DFT results

* CaCu2Si2 in I4/mmm: r²SCAN plasmonic quality −ε1/ε2 at 532 nm 0.00, reflectance at 532 nm 36 %, transmittance of daylight through a film 10 nm thick 47 %, contrast of the reflectance between polarisations at 532 nm 3 points
* BaZnPb in P63/mmc: r²SCAN plasmonic quality −ε1/ε2 at 532 nm 0.00, reflectance at 532 nm 38 %, transmittance of daylight through a film 10 nm thick 39 %, contrast of the reflectance between polarisations at 532 nm 12 points
* BaPb2Sb2 in R-3m: r2SCAN+rVV10 plasmonic quality −ε1/ε2 at 532 nm 0.00, reflectance at 532 nm 52 %, transmittance of daylight through a film 10 nm thick 17 %, contrast of the reflectance between polarisations at 532 nm 11 points
* MgCo6P4 in P-6m2: r²SCAN plasmonic quality −ε1/ε2 at 532 nm 0.00, reflectance at 532 nm 48 %, transmittance of daylight through a film 10 nm thick 25 %, contrast of the reflectance between polarisations at 532 nm 8 points